Simulation summary

## Ti5Ga2C3 (R-3m, #166)
r2SCAN meta-GGA results
electronic density of states near the Fermi level (within about 0.4 eV): 0.317 states/eV per atom

## HfTiF6 (Fm-3m, #225), oxygen substituting for fluorine, with 16.7% oxygen
OFR2 results
electronic density of states near the Fermi level (within about 0.4 eV): 0.107 states/eV per atom
spin polarization near the Fermi level: 96.64 %
total spin magnetic moment of the cell: 1 μ_B
largest local magnetic moment (spin contribution): 0.896 μ_B

## Ba5Pd2Bi (Fmmm, #69), neutral barium vacancy (14-fold site), 32-atom supercell
HSE06 hybrid DFT results
remark: doubtful: the average over energy may be far from the value at the Fermi level itself, and can even change the other way
electronic density of states near the Fermi level (within about 0.4 eV): 0.695 states/eV per atom

## Ag13In2 (P-1)
GGA-PBEsol results
electronic density of states near the Fermi level (within about 0.4 eV): 0.277 states/eV per atom
G_VRH: 30.85 GPa
Hill Young's modulus E_H: 84.71 GPa
Poisson's ratio (Hill): 0.373
speed of sound (longitudinal, polycrystalline): 3.812 km/s
S-wave velocity of the polycrystalline material: 1.716 km/s

## SnMoS2Se2 (P1, #1), antimony substituting for sulfur (site 1 of 4), 1 out of 12
rVV10 results
electronic density of states near the Fermi level (within about 0.4 eV): 0.397 states/eV per atom

## Y4AuGaO (P2_1/m, #11)
optB88-vdW results
electronic density of states near the Fermi level (within about 0.4 eV): 0.444 states/eV per atom

## W3Mo3Cr2N8 (P3m1, #156)
HSE12 results
electronic density of states near the Fermi level (within about 0.4 eV): 0.263 states/eV per atom

## Cu3ZnTe4 (P-43m, #215)
HSE06 hybrid DFT results
electronic density of states near the Fermi level (within about 0.4 eV): 0.483 states/eV per atom

## Ti7Sn4 (C2/m, #12), bismuth substituting for tin (10-fold site), 1 out of 12
SOGGA results
electronic density of states near the Fermi level (within about 0.4 eV): 1.060 states/eV per atom

## TiSb (P2_13, #198)
HSE06 hybrid DFT results
electronic density of states near the Fermi level (within about 0.4 eV): 0.434 states/eV per atom

## Ti3TaCoAl5 (P4mm, #99), neutral aluminum vacancy (site 5 of 5), 40-atom supercell
r2SCAN+SOC results
electronic density of states near the Fermi level (within about 0.4 eV): 0.707 states/eV per atom

## SrLaTi2O6 (I-42m, #121), neutral oxygen vacancy (4-fold site), 40-atom supercell
AM05 results
electronic density of states near the Fermi level (within about 0.4 eV): 0.320 states/eV per atom

## Sc3Pd2NiSn3 (P31m, #157)
HSE06 hybrid DFT results
electronic density of states near the Fermi level (within about 0.4 eV): 0.250 states/eV per atom

## Pt4NaNi11 (Ama2, #40), distant dopant pair
MGGAC results
electronic density of states near the Fermi level (within about 0.4 eV): 0.943 states/eV per atom
spin polarization near the Fermi level: -69.89 %
total spin magnetic moment of the cell: 20.9 μ_B
largest local magnetic moment (spin contribution): 0.970 μ_B

## ScHfRhCo (F-43m)
GGA-PBEsol results
electronic density of states near the Fermi level (within about 0.4 eV): 0.726 states/eV per atom
spin polarization near the Fermi level: 4.58 %
largest local magnetic moment (spin contribution): 0.564 μ_B

## L10 MnAl
r2SCAN+rVV10 results
electronic density of states near the Fermi level (within about 0.4 eV): 0.515 states/eV per atom
spin polarization near the Fermi level: -41.36 %
largest local magnetic moment (spin contribution): 2.828 μ_B
observed: MnAl (τ, P4/mmm): ordered moment = 1.94 μB (for Mn)

## Hf3Ti2C2N3 (R-3m, #166), neutral titanium antisite on the hafnium site (next to 6 C), 40-atom supercell
MVS results
electronic density of states near the Fermi level (within about 0.4 eV): 0.287 states/eV per atom

## YB6 (Pm-3m, #221), nitrogen substituting for boron, 1 out of 48
HSE06 hybrid DFT results
electronic density of states near the Fermi level (within about 0.4 eV): 0.121 states/eV per atom

## Ti2Pt2S3Se5 (Pm, #6), chlorine substituting for sulfur (site 3 of 3), with 16.7% chlorine
rVV10 results
electronic density of states near the Fermi level (within about 0.4 eV): 0.447 states/eV per atom

## Pd2Au5Zn (Pbam, #55)
r2SCAN+rVV10 results
electronic density of states near the Fermi level (within about 0.4 eV): 0.261 states/eV per atom

## Zr3CoSi3 (C2/m, #12), neutral zirconium vacancy (8-fold site), 42-atom supercell
BEEF-vdW results
electronic density of states near the Fermi level (within about 0.4 eV): 0.583 states/eV per atom

## Ni3Si (Pm-3m, #221), platinum substituting for silicon, 1 out of 8
HSE06 hybrid DFT results
electronic density of states near the Fermi level (within about 0.4 eV): 0.578 states/eV per atom

## Au2Ag (Fddd), Mg substituting for Ag, 1 in 8
GGA-PBEsol results
electronic density of states near the Fermi level (within about 0.4 eV): 0.301 states/eV per atom

## Ti4TaGe3 (I4/mcm, #140), neutral tantalum vacancy, 32-atom supercell
r2SCAN meta-GGA results
electronic density of states near the Fermi level (within about 0.4 eV): 0.782 states/eV per atom

## Ti5Si3N (P6_3/mcm, #193), neutral nitrogen antisite on the silicon site, 36-atom supercell
TM results
electronic density of states near the Fermi level (within about 0.4 eV): 0.527 states/eV per atom

## ScTiHf2Pd12 (I4/mmm, #139)
GGA-PBEsol results
electronic density of states near the Fermi level (within about 0.4 eV): 0.182 states/eV per atom
enthalpy of mixing ΔH_mix from the P4/mmm end members ScHfPd6 and TiHfPd6: -12.45 meV per atom

## HfZr2AlN (Cmcm, #63)
r2SCAN meta-GGA results
electronic density of states near the Fermi level (within about 0.4 eV): 0.518 states/eV per atom
G_VRH: 98.92 GPa
Hill Young's modulus E_H: 243.4 GPa
enthalpy of mixing ΔH_mix from the Cmcm end members Hf3AlN and Zr3AlN: 3.274 meV per atom
Poisson's ratio (Hill): 0.230
speed of sound (longitudinal, polycrystalline): 6.036 km/s

## V7Rh (Im-3m, #229), neutral vanadium vacancy (next to 2 Rh and 6 V), 32-atom supercell
DFT-LDA results
electronic density of states near the Fermi level (within about 0.4 eV): 1.279 states/eV per atom

## Y2ZnGa3 (P3m1, #156), neutral yttrium vacancy (site 1 of 2), 24-atom supercell
HISS results
electronic density of states near the Fermi level (within about 0.4 eV): 0.252 states/eV per atom

## CuNi5Te8 (I-4m2, #119), neutral nitrogen interstitial, 28-atom supercell
DFT-LDA results
electronic density of states near the Fermi level (within about 0.4 eV): 0.593 states/eV per atom

## ScRhGe (Pnma), Ti substituting for Sc, 1 in 8
HSE06 hybrid DFT results
electronic density of states near the Fermi level (within about 0.4 eV): 0.298 states/eV per atom

## IrNiAg5 (Cm, #8)
r2SCAN meta-GGA results
electronic density of states near the Fermi level (within about 0.4 eV): 0.749 states/eV per atom